Simulation summary

trigonal Ac1 In1 O6 Te1 (P-31c) by r2SCAN → occupation n_5f per Ac atom 0.4, centre of gravity of the occupied Ac 5f states with respect to the top of the valence band -1.96 eV, occupation n_5s per Te atom 0.7, centre of gravity of the occupied Te 5s states with respect to the top of the valence band -8.65 eV, occupation n_5p per Te atom 1.3, centre of gravity of the occupied Te 5p states with respect to the top of the valence band -4.71 eV
orthorhombic Sc1 Se4 Y2 (Imma) by r2SCAN+rVV10 → Im ε_inter at ħω = 0.5 eV 0.90, Im ε_inter at ħω = 0.75 eV 0.50, Im ε_inter at ħω = 1 eV 0.48, Im ε_inter at ħω = 1.25 eV 0.38, Im ε_inter at ħω = 1.5 eV 0.76, Im ε_inter at ħω = 2 eV 0.84
tetragonal Al1 Co2 Fe1 (P4/mmm) by r2SCAN → R(450 nm) 54 %, R(550 nm) 58 %, R(633 nm) 57 %, R(650 nm) 57 %
monoclinic Al1 Ba2 P1 Si1 (P2_1/m) by r2SCAN+SOC → valence-band spin splitting 0.00 meV, α (VB spin splitting) 0.00 eV Å, conduction-electron spin splitting 0.00 meV, spin-splitting strength α in the conduction band 0.00 eV Å
hexagonal In2 La6 Rh1 (P-62m) by r2SCAN → Fermi-level density of states 1.09 per eV per atom
orthorhombic Co1 Ru1 Sc1 (Imma) by r2SCAN → magnitude of the Co quadrupole coupling constant 17.0 MHz, Co NQR frequency ν_NQR (highest line) 3.33 MHz, V_zz(Ru) -2.02 ×10²¹ V/m², EFG asymmetry parameter η at the Ru site 0.95, magnitude of the Ru quadrupole coupling constant 22.5 MHz, Ru NQR frequency ν_NQR (highest line) 6.00 MHz
monoclinic Ba4 Br4 Ge1 (C2/m) by HSE06 → calculated bandgap 1.0 eV
hexagonal P1 Ru1 V1 (P-62m) by r2SCAN → average atomic basin volume of vanadium from Bader analysis 9.9 Å^3, average atomic basin volume of ruthenium from Bader analysis 15.1 Å^3, average atomic basin volume of phosphorus from Bader analysis 14.7 Å^3
ScRh6Ir (Fm-3m) by r2SCAN → D(E_F) with spin-orbit interaction 0.77 per eV per atom, cohesive energy with SOC 5.64 eV/atom
monoclinic As1 B2 Ni8 (C2/m) by r2SCAN → Im ε_inter at ħω = 3 eV 12, Im ε_inter at ħω = 5 eV 7.6
monoclinic C15H12N2O3 (P2_1) by r2SCAN+rVV10 → bulk modulus K 11 GPa
orthorhombic B8 Cr2 Sc1 Y1 (Pmc2_1) by r2SCAN → average atomic basin volume of yttrium from Bader analysis 12.2 Å^3, average atomic basin volume of scandium from Bader analysis 9.6 Å^3, average atomic basin volume of chromium from Bader analysis 9.3 Å^3, average atomic basin volume of boron from Bader analysis 9.1 Å^3